When Co4Ni2Al5In (space group I4/mmm) is calculated with LDA (remark: doubtful: it includes the strain energy of another functional's geometry), the energy of mixing from Co2NiAl3 and Co2NiIn3 in the P4/mmm structure is 38.91 meV/atom. When ordered Co2NiAl0.5In2.5 (space group I4/mmm, #139) is calculated with BEEF-vdW (remark: doubtful: the cell and its end members may not have kept one structure), the energy of mixing from Co2NiAl3 and Co2NiIn3 in the P4/mmm structure is 40.12 meV/atom.